Calculated properties

Crystal & Space group & Case & Functional & Remark & Result \\
\hline
interstitial tungsten within the layer of free-standing single-layer 2H-WSe2 & - & - & dielectric-dependent range-separated hybrid r²SCAN & a charge is only barely stable; such values missed their lab check & (+2/+1) charge transition level above the VBM 0.02 eV; (+2/+1) charge transition level below the CBM 2.56 eV; absolute (+2/+1) transition level (vacuum level = 0) -5.75 eV \\
hydroxylated monoclinic ZrO2(-111), with 4.5 bridging OH per nm², carrying the product of O-H* + MoO2Cl2 → O-MoO2Cl* + HCl & - & H2 adsorbed, 1.33 nm² cell, gas at 10 Pa & transition-state theory on ωB97M-V//r²SCAN+rVV10 & not checked against measurements; the precursor's own reaction is doubtful & log10 θ_mol,eq (fractional, non-reactive) at 250 °C -7.7 \\
the gas-phase dissociative ionization e⁻ + MgH → Mg⁺ + H + 2 e⁻ & - & - & B2GP-PLYP-D3(BJ)//ωB97X-D3(BJ) & not checked against measurements & reaction threshold energy from thermochemistry at 0 K 8.77 eV \\
gas-phase dissociative ionization e⁻ + Ru(chd) → Ru⁺ + chd + 2 e⁻ & - & chd: 1,3-cyclohexadiene & B2GP-PLYP-D3(BJ)//ωB97X-D3(BJ) & not checked against measurements; an atom's spin-orbit lowering may be too small & reaction threshold energy from thermochemistry at 0 K 9.78 eV \\
amorphous 2:3:1 indium-gallium-zinc oxide & - & In atom (neighbours O at 2.02, 2.06, 2.07 and 2.09 Å; nearest metal In at 3.19 Å; 2.45 Å from the defect) at an O vacancy (charge +1; the missing O was bonded to 2 In and 2 Ga; nearest metals Ga at 1.8 Å, Ga at 2.1 Å, In at 2.2 Å, In at 2.5 Å and Zn at 3.3 Å) & LAK on r²SCAN geometries & not checked against measurements; a learned potential made the glass; the isotropic part lacks core polarization; this form is never the stable one in HSE06 & Fermi contact term for ¹¹⁵In 133 MHz; ¹¹⁵In hyperfine coupling tensor principal component (smallest in magnitude) 122 MHz; second-strongest principal hyperfine coupling to the indium-115 nucleus 124 MHz; principal ¹¹⁵In hyperfine coupling constant of greatest magnitude 153 MHz \\
monolayer of MoS2 & - & one impact of a neutral 5 eV H atom, incident along the normal, aimed at a point 0.1 Å from the highest Mo atom, on a line that passes 1.77 Å from S at the top and 1.80 Å from S at the top, slab at 0 K, depths below the host's highest atom, negative above it & r²SCAN molecular dynamics & one trajectory, not a mean & projectile nearest-neighbour distance after 0.3 fs 2.99 angstrom; projectile nearest-neighbour distance after 2.3 fs 2.51 angstrom; projectile nearest-neighbour distance after 4.4 fs 2.11 angstrom; projectile nearest-neighbour distance after 6.4 fs 1.84 angstrom; projectile nearest-neighbour distance after 8.6 fs 1.46 angstrom; projectile nearest-neighbour distance after 10.4 fs 1.12 angstrom \\
the gas-phase oxidative addition Ir(acac)(CO)2 + NH3 → IrH(acac)(NH2)(CO)2 & - & acac: acetylacetonate & PBE0-D3(BJ)//ωB97X-D3(BJ) & the same calculation in ωB97M-V missed its lab check on transition metals' reaction enthalpies; the path may end in a higher isomer of the product & ΔH of reaction at 298 K 93.2 kJ mol⁻¹ \\
the aqueous cleavage of the Hf-N bond of Hf(NH2)3-NHHf(NH2)3 (a cluster model of a nitrogen-rich nitride of Hf) by HF & - & 3 further explicit waters, etchant at 1 mol/L, a path on which the metal first binds the new group & r²SCAN-D4/SMD//B3LYP-D4 & this method missed its lab check; the metal has fewer neighbors than in many solids, so may react far more easily than its film; the metal may hold too few waters; ωB97M-V's barriers on metals are below measured ones; forms with a further bridge, which can be much lower, were left out & free energy of activation ΔG_act (25 °C, max. rise from reactants or any prior minimum, even off-path) 40.6 kJ mol⁻¹; per-bond log10 TST rate (rate in s⁻¹) for 1 M etchant at T = 25 °C 5.7 \\
dual cation-doped m-Hf0.5Zr0.5O2 (P21/c) with La on 3.12% and Sc on 3.12% of cation sites and charge-compensating vacancies on 1.56% of O sites & - & stress-free, one quasi-random Hf15Zr15LaScO63 cell & HSE06 on r²SCAN+rVV10 geometries & not checked against measurements & highest occupied level relative to that of the polar Pca2_1 phase, aligned at the anions 0.03 eV; lowest unoccupied level relative to that of the polar Pca21 phase, aligned at the anions 0.13 eV \\
atomic F adsorbed on dried amorphous SiO2, with strained, exposed Si and 1.4 free OH per nm² & - & coverage 0.69 per nm² & r²SCAN+rVV10 & one small patch, and a learned potential made the glass; the surface is metastable, as it has a lower form & shortest F_ads–Si_surf bond distance 1.58 angstrom \\
a-GaZnO (Ga:Zn = 1:1) & - & O atom (bonded to 1 Ga and 2 Zn; 3.14 Å from the defect) at an O vacancy holding two H (charge 0; as two H on metals; the missing O was bonded to 2 Ga and 2 Zn; nearest metals Ga at 1.9 Å, Zn at 2.3 Å, Zn at 2.7 Å, Zn at 3.0 Å and Ga at 3.0 Å) & DFT-r2SCAN & not checked against measurements; a learned potential made the glass; with the core hole its sign may differ & initial-state O 1s core-level shift (CLS) from the mean O binding energy in the defect-free film -0.40 eV; ΔE_B(O 1s, initial state) with respect to the same site in the defect-free cell -0.03 eV \\
t-Hf0.5Zr0.5O2:Ca (P42/nmc) with 3.12% Ca on the cation sublattice and 1.56% charge-compensating V_O on the O sublattice & - & clamped to the polar phase's (111) plane at +2% biaxial strain, in its own lowest orientation, one quasi-random Zr16Hf15CaO63 cell & DFT (LDA) & not checked against measurements; the tetragonal cell is distorted, and is tetragonal only on average & mean electronic dielectric constant 5.27 \\
nickel adatom on the Si termination of MnP-type NiSi(011) & - & ideal cut, lowest-energy termination & DFT-r2SCAN & not checked against measurements; uses lower magnetic states in which it wasn't relaxed & hop-rate prefactor along [100] (Vineyard, harmonic approximation) 7.1 THz; magnitude of the imaginary frequency at the saddle point, along [100] 3.1 THz \\
isolated system of one neutral beryllium atom and one neutral sodium atom & - & lowest electronic state found, relative to the separate atoms & scalar-relativistic r²SCAN & not checked against measurements & interaction energy ΔE_int at 0.6 Å 91.69 eV; interaction energy ΔE_int at 0.7 Å 54.66 eV; interaction energy ΔE_int at 0.8 Å 34.04 eV; interaction energy ΔE_int at 0.9 Å 22.34 eV; interaction energy ΔE_int at 1 Å 15.50 eV; interaction energy ΔE_int at 1.1 Å 11.30 eV \\
dissociative attachment (e + PdI → Pd + I⁻, gas phase) & - & - & r²SCAN-D4//ωB97X-D3(BJ) & not checked against measurements; includes a large, rough spin-orbit shift & reaction threshold energy from thermochemistry at 0 K -0.58 eV \\
reaction Ir(CH2CHCH2)3(g) → Ir(s) + 3/2 CH3CHCH2(g) + 3/2 CH2CCH2(g) & - & - & CCSD(T) with measured sublimation enthalpies & - & reaction enthalpy ΔH at T = 298 K 0.89 eV \\
wurtzite GaN in which Mg replaces 8.33% of the cations and O replaces 8.33% of the anions & - & stress-free, one quasi-random Ga44Mg4N44O4 cell & DFT-PBEsol & not checked against measurements & unit-cell dimension a 3.195 angstrom; unit-cell parameter c 5.192 angstrom \\
CH3C(CH2)CH2* → TMM* + H* on the Ru(10-11) surface & - & tmm: trimethylenemethane & harmonic transition-state theory on rev-vdW-DF2 & this method missed its lab check on barriers & log10(k_f/s⁻¹) at 200 °C 8.9; log10(k_f/s⁻¹) at 300 °C 9.6; log10(k_f/s⁻¹) at 400 °C 10.1; base-10 logarithm of the per-site reverse rate constant in s⁻¹ at 300 °C and unit coverages 5.9 \\
amorphous 1:1:2 indium-gallium-zinc oxide & - & O atom (bonded to 1 In, 1 Ga and 1 Zn; 3.07 Å from the defect) at an O vacancy holding two H (charge +2; as one H on metal and a hydroxyl; the missing O was bonded to 3 In and 1 Zn; nearest metals Zn at 1.9 Å, In at 2.0 Å, In at 2.3 Å, In at 2.9 Å and Zn at 3.7 Å) & DFT-r2SCAN & not checked against measurements; a learned potential made the glass; without the cell's charged background, about 0.2 eV higher per unit of positive charge; with the core hole its sign may differ & initial-state O 1s core-level shift (CLS) from the mean O binding energy in the defect-free film -0.05 eV; ΔE_B(O 1s, initial state) with respect to the same site in the defect-free cell 0.11 eV \\
wurtzite AlN co-doped with 12.5% Mg and 12.5% Hf on the cation sublattice, with the dopants forming complete columns along the c axis & - & stress-free, Al36Mg6Hf6N48 cell & DFT (LDA) & the same calculation in r2SCAN+rVV10 missed its lab check & thickness-mode electromechanical coupling coefficient kt² 14.1 % \\
1L CuInP2S6 (CuInP2S6 structure type) & - & at +4% biaxial strain, in a form with the mobile ion in the middle plane, moved towards the phosphorus, on the polar form's lattice & r²SCAN+rVV10 & not checked against measurements & energy relative to the polar phase 304.57 meV per 10-atom cell \\
ZnInGaO4 & R3m & phosphorus dopant on a zinc site (PZn), ordered model, charge +3, no free-carrier scattering, 1e20 defects/cm³, averaged over directions & HSE06 (partly with r²SCAN force constants) + T-matrix and Boltzmann transport & the same calculation in r2SCAN missed its lab check on dopants that give free carriers; the defect's scattering is probably a little low; the real, disordered material conducts heat much less well & lattice contribution to the thermal conductivity at 200 K 25.4 W/mK; lattice contribution to the thermal conductivity at 400 K 12.8 W/mK; lattice contribution to the thermal conductivity at 600 K 8.79 W/mK \\
Sr-Sn co-doped wurtzite GaN with 25% Sr and 25% Sn on the cation sites & - & stress-free, one quasi-random Ga24Sr12Sn12N48 cell & DFT-PBEsol & not checked against measurements & unit-cell dimension a 3.467 angstrom; unit-cell parameter c 5.510 angstrom \\
WSi2 & I4/mmm & free-standing (101) slab, 0.59 nm thick,, 6 atomic layers, both faces Si-terminated and cut 0.99 Å above the next W layer, 300 K, current along [1-1-1] & PBEsol + non-self-consistent spin-orbit coupling on rescaled r²SCAN geometries & not checked against measurements & conductance per unit width in the ballistic limit (Fermi energy shifted by -0.2 eV) 4.83 G₀/nm; conductance per unit width in the ballistic limit (Fermi energy shifted by -0.1 eV) 5.10 G₀/nm; conductance per unit width in the ballistic limit (Fermi energy shifted by +0.1 eV) 4.77 G₀/nm; conductance per unit width in the ballistic limit (Fermi energy shifted by +0.2 eV) 3.54 G₀/nm \\